## 1T-titanium(IV) selenide
vdW-DF-cx results
mean density of states in a window of roughly ±0.4 eV centred on E<sub>F</sub>: 0.346 states/eV per atom

## orthorhombic As<sub>3</sub>Ba<sub>2</sub>Pd<sub>3</sub> (space group No. 71)
EV93 results
mean density of states in a window of roughly ±0.4 eV centred on E<sub>F</sub>: 0.358 states/eV per atom